Calculated properties

the reaction WF6* + SiI3* → WF5* + SiFI3* on Si-terminated tetragonal WSi2(112); rev-vdW-DF2 (remark: DFT didn't follow the whole path; further bonds break past the saddle); dTS(W-F), breaking bond 2.06 Å; F–Si distance in the transition state, forming bond 2.35 Å; imaginary frequency of the transition state (magnitude, rigid slab) 156 cm^-1; net Bader charge of the adsorbate at the transition state -0.85 e; zero-point vibrational energy correction to the forward reaction barrier 0.01 eV